Simulation summary

Calculations on N on O's site in amorphous InGaZnO4 (at an O site originally bonded to Ga at 1.90 Å, Zn at 2.13 Å, In at 2.18 Å, In at 2.25 Å) with HSE06 (relaxed in HSE06) (remark: a learned potential made the glass; not checked against measurements, and a related check on crystals missed; one site in one model) yield an effective U of the defect of -0.07 eV.